First-principles data

## Sn2Ag5Pd (P3m1), Li on the Ag site (Li_{Ag}) (site 3 of 5), with 5% lithium
DFT-PBEsol results
remark: doubtful: differences from other cells or methods may come from unequal k-meshes, smearings or other settings
mean density of states in a window of roughly ±0.4 eV centred on EF: 0.335 states/eV per atom

## Ga6MoNbZr8 (I-42m)
r²SCAN+SOC results
mean density of states in a window of roughly ±0.4 eV centred on EF: 0.888 states/eV per atom
mixing energy relative to Zr4NbGa3 and Zr4MoGa3 in the I4/mcm structure: -3.355 meV atom⁻¹

## Hf3Te2 (I4/mmm), S substituting for Te, 25% S
HSE06+D3(BJ) results
mean density of states in a window of roughly ±0.4 eV centred on EF: 0.323 states/eV per atom

## Sc3Hf9Al22Ga2 (P1), close pair
DFT-PBEsol results
mean density of states in a window of roughly ±0.4 eV centred on EF: 0.367 states/eV per atom

## W3Ti (R-3m), Re on the W site (Re_{W}), 1/24 substitution
r²SCAN+SOC results
mean density of states in a window of roughly ±0.4 eV centred on EF: 0.759 states/eV per atom

## Sn4Ge5Si7 (Cm)
OFR2 results
mean density of states in a window of roughly ±0.4 eV centred on EF: 0.060 states/eV per atom

## Al3Pd2PtZr3 (P31m)
DFT-HSE06 results
remark: doubtful: it relaxed to a cell whose proportions differ from the given one's by over 8%
mean density of states in a window of roughly ±0.4 eV centred on EF: 0.322 states/eV per atom

## Sn3Rh4Ca2Sb (P-4m2)
DFT-PBEsol results
mean density of states in a window of roughly ±0.4 eV centred on EF: 0.508 states/eV per atom

## Sc3Co8Sn (P3m1), Fe substituting for Co (site 1 of 4), 1 in 24
DFT-r2SCAN results
mean density of states in a window of roughly ±0.4 eV centred on EF: 0.853 states/eV per atom
spin polarisation near the Fermi level: -56.71 %
total spin magnetic moment of the cell: 34.69 μB
highest spin moment of any atom: 2.768 μB

## Pt5CrAs (P4/mmm), neutral Cr-site vacancy (V_{Cr}), cell size N_atoms = 28
DFT-PBEsol results
mean density of states in a window of roughly ±0.4 eV centred on EF: 0.751 states/eV per atom
spin polarisation near the Fermi level: 56.02 %
total spin magnetic moment of the cell: 7.897 μB
highest spin moment of any atom: 2.671 μB

## corundum-type Ti2O3 (R-3c)
DFT (LDA) results
mean density of states in a window of roughly ±0.4 eV centred on EF: 0.591 states/eV per atom

## Ni5V3 (Pbam)
DFT-r2SCAN results
mean density of states in a window of roughly ±0.4 eV centred on EF: 0.984 states/eV per atom

## Y-124 (Y-124), Co on the Cu site (Co_{Cu}) (site 1 of 2), with 12.5% cobalt
rev-vdW-DF2 results
mean density of states in a window of roughly ±0.4 eV centred on EF: 0.319 states/eV per atom
spin polarisation near the Fermi level: -28.79 %
total spin magnetic moment of the cell: 2.541 μB
highest spin moment of any atom: 1.714 μB

## Ti6C3N2 (C2/m), B on the C site (B_{C}) (site 1 of 2), 1/9 substitution
SOGGA results
mean density of states in a window of roughly ±0.4 eV centred on EF: 0.349 states/eV per atom

## FeCu3S4 (I-42m)
DFT-r2SCAN results
mean density of states in a window of roughly ±0.4 eV centred on EF: 0.526 states/eV per atom
spin polarisation near the Fermi level: 46.66 %
highest spin moment of any atom: 3.357 μB

## TaHf4Se5Te5 (P3m1), neutral Hf-site vacancy (V_{Hf}) (site 2 of 4), cell size N_atoms = 45
rVV10 results
remark: doubtful: the cell's symmetry or starting geometry may have kept it from a lower structure
mean density of states in a window of roughly ±0.4 eV centred on EF: 0.326 states/eV per atom